Calculated properties

## ordered Hf₀.₅Zr₀.₅Ge (Pmc2₁)
r²SCAN results
σ_abs/V for a small spherical nanoparticle in water at λ = 400–700 nm: 14 μm²/μm³
σ_abs/V for a small spherical nanoparticle in water at λ = 700–1350 nm: 5.1 μm²/μm³

## GeNbRh (Pnma)
r²SCAN results
σ_abs/V for a small spherical nanoparticle in water at λ = 400–700 nm: 12 μm²/μm³
σ_abs/V for a small spherical nanoparticle in water at λ = 700–1350 nm: 3.3 μm²/μm³

## BiCMg₂Sc (P4/mmm)
r²SCAN results
σ_abs/V for a small spherical nanoparticle in water at λ = 400–700 nm: 12 μm²/μm³
σ_abs/V for a small spherical nanoparticle in water at λ = 700–1350 nm: 2.9 μm²/μm³

## BaSnTe2F (P4/nmm)
r²SCAN+rVV10 results
σ_abs/V for a small spherical nanoparticle in water at λ = 400–700 nm: 15 μm²/μm³
σ_abs/V for a small spherical nanoparticle in water at λ = 700–1350 nm: 4.6 μm²/μm³

## Zr2TiPd3 (Cmmm)
r²SCAN results
σ_abs/V for a small spherical nanoparticle in water at λ = 400–700 nm: 20 μm²/μm³
σ_abs/V for a small spherical nanoparticle in water at λ = 700–1350 nm: 5.0 μm²/μm³

## LaAg3Al (I4mm)
r²SCAN results
σ_abs/V for a small spherical nanoparticle in water at λ = 400–700 nm: 33 μm²/μm³
σ_abs/V for a small spherical nanoparticle in water at λ = 700–1350 nm: 4.5 μm²/μm³

## Ba₂InSi (Amm2)
r²SCAN results
σ_abs/V for a small spherical nanoparticle in water at λ = 400–700 nm: 16 μm²/μm³
σ_abs/V for a small spherical nanoparticle in water at λ = 700–1350 nm: 6.4 μm²/μm³

## Ga₁₆Ir₃Y₄ (P4/mmm)
r²SCAN results
σ_abs/V for a small spherical nanoparticle in water at λ = 400–700 nm: 11 μm²/μm³
σ_abs/V for a small spherical nanoparticle in water at λ = 700–1350 nm: 3.1 μm²/μm³

## Hf₂PdTa (P4/mmm)
r²SCAN results
σ_abs/V for a small spherical nanoparticle in water at λ = 400–700 nm: 19 μm²/μm³
σ_abs/V for a small spherical nanoparticle in water at λ = 700–1350 nm: 4.0 μm²/μm³

## Mg₃NiRh₂Zn₃ (P6̄2m)
r²SCAN results
σ_abs/V for a small spherical nanoparticle in water at λ = 400–700 nm: 17 μm²/μm³
σ_abs/V for a small spherical nanoparticle in water at λ = 700–1350 nm: 4.4 μm²/μm³

## CrGe₂Ti₂ (P4/mbm)
r²SCAN results
σ_abs/V for a small spherical nanoparticle in water at λ = 400–700 nm: 13 μm²/μm³
σ_abs/V for a small spherical nanoparticle in water at λ = 700–1350 nm: 5.0 μm²/μm³

## Rh6PtAl (C2/m)
r²SCAN results
σ_abs/V for a small spherical nanoparticle in water at λ = 400–700 nm: 8.7 μm²/μm³
σ_abs/V for a small spherical nanoparticle in water at λ = 700–1350 nm: 1.8 μm²/μm³

## Ga₃Mg₃Sn (Cmmm)
r²SCAN results
σ_abs/V for a small spherical nanoparticle in water at λ = 400–700 nm: 12 μm²/μm³
σ_abs/V for a small spherical nanoparticle in water at λ = 700–1350 nm: 1.6 μm²/μm³

## Y2ZnGa2 (P4/mbm)
r²SCAN results
σ_abs/V for a small spherical nanoparticle in water at λ = 400–700 nm: 17 μm²/μm³
σ_abs/V for a small spherical nanoparticle in water at λ = 700–1350 nm: 5.7 μm²/μm³

## MgZr2Se4 (P2/m)
r²SCAN results
σ_abs/V for a small spherical nanoparticle in water at λ = 400–700 nm: 14 μm²/μm³
σ_abs/V for a small spherical nanoparticle in water at λ = 700–1350 nm: 16 μm²/μm³

## Mn₂Ta (Fd3̄m)
r²SCAN results
σ_abs/V for a small spherical nanoparticle in water at λ = 400–700 nm: 10 μm²/μm³
σ_abs/V for a small spherical nanoparticle in water at λ = 700–1350 nm: 3.7 μm²/μm³

## Hf5Ru4In (P4/mmm)
r²SCAN results
σ_abs/V for a small spherical nanoparticle in water at λ = 400–700 nm: 11 μm²/μm³
σ_abs/V for a small spherical nanoparticle in water at λ = 700–1350 nm: 3.9 μm²/μm³

## Ba2In6Ge3 (P-62m)
r²SCAN results
σ_abs/V for a small spherical nanoparticle in water at λ = 400–700 nm: 11 μm²/μm³
σ_abs/V for a small spherical nanoparticle in water at λ = 700–1350 nm: 4.1 μm²/μm³

## LiNbPt₆ (P4/mmm)
r²SCAN results
σ_abs/V for a small spherical nanoparticle in water at λ = 400–700 nm: 8.0 μm²/μm³
σ_abs/V for a small spherical nanoparticle in water at λ = 700–1350 nm: 2.9 μm²/μm³

## Hf₅IrRu₄ (P4/mmm)
r²SCAN results
σ_abs/V for a small spherical nanoparticle in water at λ = 400–700 nm: 12 μm²/μm³
σ_abs/V for a small spherical nanoparticle in water at λ = 700–1350 nm: 5.8 μm²/μm³

## PdSn₂Y (P4/nmm)
r²SCAN results
σ_abs/V for a small spherical nanoparticle in water at λ = 400–700 nm: 15 μm²/μm³
σ_abs/V for a small spherical nanoparticle in water at λ = 700–1350 nm: 5.1 μm²/μm³

## C15 MgZn₂ (Fd3̄m)
r²SCAN results
σ_abs/V for a small spherical nanoparticle in water at λ = 400–700 nm: 5.8 μm²/μm³
σ_abs/V for a small spherical nanoparticle in water at λ = 700–1350 nm: 2.2 μm²/μm³

## Mg2IrZn (Pmmn)
r²SCAN results
σ_abs/V for a small spherical nanoparticle in water at λ = 400–700 nm: 18 μm²/μm³
σ_abs/V for a small spherical nanoparticle in water at λ = 700–1350 nm: 4.8 μm²/μm³

## Cu₂Ge₄TiZr (P4mm)
r²SCAN results
σ_abs/V for a small spherical nanoparticle in water at λ = 400–700 nm: 12 μm²/μm³
σ_abs/V for a small spherical nanoparticle in water at λ = 700–1350 nm: 4.2 μm²/μm³

## AsBaBiCu (P4/nmm)
r²SCAN+rVV10 results
σ_abs/V for a small spherical nanoparticle in water at λ = 400–700 nm: 25 μm²/μm³
σ_abs/V for a small spherical nanoparticle in water at λ = 700–1350 nm: 2.1 μm²/μm³

## Ba₂Bi₃Zn₂ (Cmcm)
r²SCAN+rVV10 results
σ_abs/V for a small spherical nanoparticle in water at λ = 400–700 nm: 13 μm²/μm³
σ_abs/V for a small spherical nanoparticle in water at λ = 700–1350 nm: 5.0 μm²/μm³

## CuIrS₄ (P2₁/c)
r²SCAN results
σ_abs/V for a small spherical nanoparticle in water at λ = 400–700 nm: 12 μm²/μm³
σ_abs/V for a small spherical nanoparticle in water at λ = 700–1350 nm: 3.9 μm²/μm³

## dyscrasite (Ag₃Sb) (Pmm2)
r²SCAN results
σ_abs/V for a small spherical nanoparticle in water at λ = 400–700 nm: 17 μm²/μm³
σ_abs/V for a small spherical nanoparticle in water at λ = 700–1350 nm: 4.2 μm²/μm³

## CCo₂RuY (P4/mmm)
r²SCAN results
σ_abs/V for a small spherical nanoparticle in water at λ = 400–700 nm: 12 μm²/μm³
σ_abs/V for a small spherical nanoparticle in water at λ = 700–1350 nm: 4.1 μm²/μm³

## MnTa₂ (Cmcm)
r²SCAN results
σ_abs/V for a small spherical nanoparticle in water at λ = 400–700 nm: 9.0 μm²/μm³
σ_abs/V for a small spherical nanoparticle in water at λ = 700–1350 nm: 3.3 μm²/μm³

## Ag₆Ga₃Zn₂ (R3̄m)
r²SCAN results
σ_abs/V for a small spherical nanoparticle in water at λ = 400–700 nm: 9.4 μm²/μm³
σ_abs/V for a small spherical nanoparticle in water at λ = 700–1350 nm: 1.6 μm²/μm³

## AlCCo₂Fe (P4/mmm)
r²SCAN results
σ_abs/V for a small spherical nanoparticle in water at λ = 400–700 nm: 18 μm²/μm³
σ_abs/V for a small spherical nanoparticle in water at λ = 700–1350 nm: 4.8 μm²/μm³